Calculated properties

monoclinic Ba₂Zn₂Al (C2/m, #12) / r2SCAN / N(E) within ~0.4 eV of EF 0.622 states/eV per atom
Ir2CoNiCu2Al6 (I4mm) / HSE06 / N(E) within ~0.4 eV of EF 0.204 states/eV per atom / shear modulus (VRH average) 103.2 GPa / polycrystalline Young's modulus (Hill) 259.6 GPa / highest Γ-point phonon frequency of the simulation cell 416.5 1/cm / mixing energy relative to IrCoCuAl₃ and IrNiCuAl₃ in the P4mm structure 38.66 meV atom⁻¹ / Poisson's ratio νH in the Hill approximation 0.258
triclinic Pt₅Si (P-1, #2) / N12 / N(E) within ~0.4 eV of EF 0.843 states/eV per atom
tetragonal Sc₆Co₃NiZn₂ (I4mm, #107) / N12 / N(E) within ~0.4 eV of EF 0.673 states/eV per atom / spin polarization near the Fermi level 2.40 % / maximum site-projected spin moment 0.377 μB / mixing energy relative to Sc₃Co₂Zn and Sc₃Ni₂Zn in the P4/mmm structure 2.632 meV atom⁻¹
monoclinic Ir₂Cu₃ (C2/m, #12) / OFR2 / N(E) within ~0.4 eV of EF 0.654 states/eV per atom
monoclinic CaLa₂Ni₂ (P2/m, #10) / LDA / N(E) within ~0.4 eV of EF 0.929 states/eV per atom
orthorhombic BaSrRu₄Ge₂AsP (Amm2, #38) / HSE06 / N(E) within ~0.4 eV of EF 0.321 states/eV per atom / shear modulus (VRH average) 61.55 GPa / polycrystalline Young's modulus (Hill) 145.5 GPa / highest Γ-point phonon frequency of the simulation cell 399.8 1/cm / mixing energy relative to Sr₂Ru₄Ge₂AsP and Ba₂Ru₄Ge₂AsP in the Amm2 structure 12.50 meV atom⁻¹ / Poisson's ratio νH in the Hill approximation 0.182
orthorhombic Zr₂TaRu₆Al₃ (Cmmm, #65), using the Zr₂TaRu₆In₃ cell parameters / HSE12s / N(E) within ~0.4 eV of EF 0.299 states/eV per atom
orthorhombic ZnGaSnBi₂Sb (Imm2, #44) / v2-sregTM (remark: doubtful) / N(E) within ~0.4 eV of EF 0.144 states/eV per atom
orthorhombic Ag₁₀PtAu (Fmmm, #69) / r2SCAN+rVV10 / N(E) within ~0.4 eV of EF 0.262 states/eV per atom / mixing energy relative to Ag₅Pt and Ag₅Au in the Pmmm structure -3.039 meV atom⁻¹
orthorhombic AuMg₃Zn₂ (Amm2, #38) / HSEsol / N(E) within ~0.4 eV of EF 0.205 states/eV per atom
monoclinic Ga₃AlNSb₂As (Pm, #6) / r2SCAN / N(E) within ~0.4 eV of EF 0.100 states/eV per atom / highest Γ-point phonon frequency of the simulation cell 523.1 1/cm / mixing energy relative to Ga₃AlNAs₃ and Ga₃AlNSb₃ in the Pm structure -4.514 meV atom⁻¹
monoclinic Ga₃AlPBiAs₂ (Pm, #6) / BEEF-vdW / N(E) within ~0.4 eV of EF 0.045 states/eV per atom / mixing energy relative to Ga₃AlPAs₃ and Ga₃AlPBi₃ in the Pmm2 structure 37.87 meV atom⁻¹
TaNb3Au (Cmmm) / LDA / N(E) within ~0.4 eV of EF 0.957 states/eV per atom
cubic BaSrIn₂O₆ (Fm-3m, #225) / LDA / N(E) within ~0.4 eV of EF 0.758 states/eV per atom / shear modulus (VRH average) 56.59 GPa / polycrystalline Young's modulus (Hill) 147.7 GPa / highest Γ-point phonon frequency of the simulation cell 702.2 1/cm / Poisson's ratio νH in the Hill approximation 0.305 / longitudinal sound speed in the polycrystalline material 5.554 km s⁻¹
epsilon-TaN (P-62m, #189) / OFR2 / N(E) within ~0.4 eV of EF 0.115 states/eV per atom
orthorhombic Sr₂Ni₄Si₃Ge (Amm2, #38) / HSE03 / N(E) within ~0.4 eV of EF 0.462 states/eV per atom / mixing energy relative to SrNi₂Si₂ and SrNi₂Ge₂ in the I4/mmm structure -1.459 meV atom⁻¹
CoAlRuCu (I4/mmm) / LDA / N(E) within ~0.4 eV of EF 1.033 states/eV per atom / spin polarization near the Fermi level -21.46 % / maximum site-projected spin moment 1.076 μB
cubic AgCuSb (F-43m, #216) / r2SCAN-L / N(E) within ~0.4 eV of EF 0.391 states/eV per atom
monoclinic NbV₂Al₃ (C2/m, #12) / optB88-vdW / N(E) within ~0.4 eV of EF 0.707 states/eV per atom
O3-type NaFeO₂ / PBEsol (remark: not the ground state) / N(E) within ~0.4 eV of EF 0.625 states/eV per atom / spin polarization near the Fermi level -0.71 % / maximum site-projected spin moment 3.868 μB [lab value: NaFeO2 (β, Pna21): ordered moment 4.2 μB (for Fe, 290 K)]
rhombohedral Hf₂Ti₃Ir (R-3m, #166) / HISS / N(E) within ~0.4 eV of EF 0.974 states/eV per atom
orthorhombic BaMgAl₃ (F222, #22) / HSE06 / N(E) within ~0.4 eV of EF 0.299 states/eV per atom
rhombohedral Mg₂RuIn₃ (R-3m, #166) / LDA / N(E) within ~0.4 eV of EF 0.435 states/eV per atom